Q: What does DFT (PBEsol) give for MgAg5 (C2/m) (remark: without LO-TO splitting)?
A: The highest Γ-point phonon frequency is 229 cm^-1.

Task: estimate the SevenNet-l3i5 (machine-learned potential) result for Sr4PbO5 (I4/mmm) (remark: without LO-TO splitting).
Answer: highest Γ-point phonon frequency 392 cm^-1

Task: estimate the PET-OMat-S (machine-learned potential) result for Pb4CdSnS6 (P2/m) (remark: without LO-TO splitting).
Answer: highest Γ-point phonon frequency 228 cm^-1

Q: What does PET-OMat-S (machine-learned potential) give for Hg2MgZn3S6 (Pm) (remark: without LO-TO splitting)?
A: The highest Γ-point phonon frequency is 345 cm^-1.

Task: estimate the BLYP+D3(BJ) result for Si2H2Cl4 (P2_1/c) (at p = 4 GPa) (remark: without LO-TO splitting).
Answer: highest Γ-point phonon frequency 2315 cm^-1

Task: estimate the MACE-MPA-0+D3(BJ) (machine-learned potential) result for Ba3Sr2PbO6 (C2) (remark: without LO-TO splitting).
Answer: highest Γ-point phonon frequency 387 cm^-1

Task: estimate the DFT (PBEsol) result for alpha-Y2Si2O7 (uniaxial [001] strain of +1%) (remark: without LO-TO splitting).
Answer: highest Γ-point phonon frequency 1013 cm^-1

Task: estimate the MACE-MPA-0 (machine-learned potential) result for CuHgInTe3 (Cm) (remark: without LO-TO splitting).
Answer: highest Γ-point phonon frequency 161 cm^-1